Task: estimate the PBE result for the mercury indium gallium selenide HgInGaSe4 (C2) (remark: doubtful: it includes the strain energy of another functional's geometry).
Answer: HgIn2Se4–HgGa2Se4 mixing energy (I-4 endmembers as reference) -2.778 meV per atom